Simulation summary

Formula  Space group  Theory  V/N [Å³ per atom]
Pb4CdSeS2Te2  C2/m  DFT-r2SCAN  28.9